Within HSE, a nearest-neighbor H_{i}–Au_{Si} pair in Si (silicon) (charge +1, spin 1/2, about C1 symmetry, nucleus: Si with 4 Si at 2.35 to 2.36 Å, 3.8 Å from the atom with the most spin) is found to have a net spin on the atom (in its Voronoi cell) of 0.033 electrons, a net s spin on the atom (in its PAW sphere) of 0.002 electrons, a net p spin on the atom (in its PAW sphere) of 0.014 electrons and a net d spin on the atom (in its PAW sphere) of 0.001 electrons.

A nearest-neighbor V_{Si}–N_{C} pair in 3C-silicon carbide (3C polytype, charge 0, spin 3/2, about C3v symmetry, nucleus: Si with 4 C at 1.88 to 1.89 Å, 4.61 Å from the atom with the most spin, mean of 6 alike) was studied in HSE (remark: a state with opposed spins is lower; not HSE06's ground state), where its net spin on the atom (in its Voronoi cell) equals 0.006 electrons, its net s spin on the atom (in its PAW sphere) equals 0.001 electrons, its net p spin on the atom (in its PAW sphere) equals 0.003 electrons and its net d spin on the atom (in its PAW sphere) equals 0.001 electrons.